According to r2SCAN meta-GGA, tetragonal Rh<sub>2</sub>MgSrGe<sub>2</sub> (space group P4mm, #99) has a free-carrier plasma frequency of 3.63 eV, a root-mean-square Fermi velocity of 5.26 ×10⁵ m/s, a ρ·λ of 20.9 ×10⁻¹⁶ Ω m², a smallest principal plasma frequency of 3.39 eV, a largest intraband plasma frequency of 4.05 eV and a ρλ along the most favorable axis of 18.4 ×10⁻¹⁶ Ω m².
According to r2SCAN meta-GGA, hexagonal Al<sub>2</sub>CoHf<sub>6</sub> (space group P-62m, #189) has a free-carrier plasma frequency of 3.60 eV, a root-mean-square Fermi velocity of 3.06 ×10⁵ m/s, a ρ·λ of 13.3 ×10⁻¹⁶ Ω m², a smallest principal plasma frequency of 1.98 eV, a largest intraband plasma frequency of 5.57 eV and a ρλ along the most favorable axis of 6.42 ×10⁻¹⁶ Ω m².
According to r2SCAN meta-GGA, tetragonal Ag<sub>2</sub>ZrMg (space group P4/mmm, #123) has a free-carrier plasma frequency of 6.02 eV, a root-mean-square Fermi velocity of 6.87 ×10⁵ m/s, a ρ·λ of 10.0 ×10⁻¹⁶ Ω m², a smallest principal plasma frequency of 5.23 eV, a largest intraband plasma frequency of 6.38 eV and a ρλ along the most favorable axis of 9.00 ×10⁻¹⁶ Ω m².
According to r2SCAN meta-GGA, Ti2TaZn (space group P4/mmm) has a free-carrier plasma frequency of 3.86 eV, a root-mean-square Fermi velocity of 3.88 ×10⁵ m/s, a ρ·λ of 13.2 ×10⁻¹⁶ Ω m², a smallest principal plasma frequency of 3.67 eV, a largest intraband plasma frequency of 4.21 eV and a ρλ along the most favorable axis of 11.1 ×10⁻¹⁶ Ω m².
According to r2SCAN meta-GGA, NbMn2Ga5 (space group I4/mmm) has a free-carrier plasma frequency of 3.44 eV, a root-mean-square Fermi velocity of 4.00 ×10⁵ m/s, a ρ·λ of 17.9 ×10⁻¹⁶ Ω m², a smallest principal plasma frequency of 3.07 eV, a largest intraband plasma frequency of 3.61 eV and a ρλ along the most favorable axis of 16.3 ×10⁻¹⁶ Ω m².
At the r2SCAN meta-GGA level, orthorhombic Co<sub>5</sub>Fe<sub>3</sub> (space group Cmmm, #65) shows a free-carrier plasma frequency of 7.25 eV, a root-mean-square Fermi velocity of 5.84 ×10⁵ m/s, a ρ·λ of 7.26 ×10⁻¹⁶ Ω m², a smallest principal plasma frequency of 7.07 eV, a largest intraband plasma frequency of 7.34 eV and a ρλ along the most favorable axis of 6.80 ×10⁻¹⁶ Ω m².
According to r²SCAN+U, monoclinic Mn<sub>2</sub>K<sub>3</sub>O<sub>8</sub> (space group C2/m, #12) has a free-carrier plasma frequency of 0.44 eV, a root-mean-square Fermi velocity of 0.66 ×10⁵ m/s, a ρ·λ of 173 ×10⁻¹⁶ Ω m², a smallest principal plasma frequency of 0.30 eV, a largest intraband plasma frequency of 0.59 eV and a ρλ along the most favorable axis of 108 ×10⁻¹⁶ Ω m².
According to r2SCAN meta-GGA, LaPd4S2 (space group P42/mnm) has a free-carrier plasma frequency of 2.58 eV, a root-mean-square Fermi velocity of 3.11 ×10⁵ m/s, a ρ·λ of 25.2 ×10⁻¹⁶ Ω m², a smallest principal plasma frequency of 1.91 eV, a largest intraband plasma frequency of 3.56 eV and a ρλ along the most favorable axis of 14.5 ×10⁻¹⁶ Ω m².
According to r2SCAN meta-GGA, rhombohedral Zr<sub>3</sub>N<sub>2</sub> (space group R-3c, #167) has a free-carrier plasma frequency of 3.06 eV, a root-mean-square Fermi velocity of 3.76 ×10⁵ m/s, a ρ·λ of 21.1 ×10⁻¹⁶ Ω m², a smallest principal plasma frequency of 2.68 eV, a largest intraband plasma frequency of 3.71 eV and a ρλ along the most favorable axis of 15.1 ×10⁻¹⁶ Ω m².
According to r2SCAN meta-GGA, orthorhombic SnCu<sub>5</sub>Ni<sub>6</sub> (space group Cmmm, #65) has a free-carrier plasma frequency of 5.15 eV, a root-mean-square Fermi velocity of 4.44 ×10⁵ m/s, a ρ·λ of 9.01 ×10⁻¹⁶ Ω m², a smallest principal plasma frequency of 4.86 eV, a largest intraband plasma frequency of 5.58 eV and a ρλ along the most favorable axis of 8.10 ×10⁻¹⁶ Ω m².
According to r2SCAN meta-GGA, RuIr3Cu2B3 (space group Amm2) has a free-carrier plasma frequency of 4.92 eV, a root-mean-square Fermi velocity of 5.02 ×10⁵ m/s, a ρ·λ of 11.4 ×10⁻¹⁶ Ω m², a smallest principal plasma frequency of 2.33 eV, a largest intraband plasma frequency of 5.80 eV and a ρλ along the most favorable axis of 8.17 ×10⁻¹⁶ Ω m².
At the r2SCAN meta-GGA level, La2AuZn7 (space group P-4m2) shows a free-carrier plasma frequency of 4.35 eV, a root-mean-square Fermi velocity of 4.21 ×10⁵ m/s, a ρ·λ of 12.1 ×10⁻¹⁶ Ω m², a smallest principal plasma frequency of 3.57 eV, a largest intraband plasma frequency of 4.69 eV and a ρλ along the most favorable axis of 10.2 ×10⁻¹⁶ Ω m².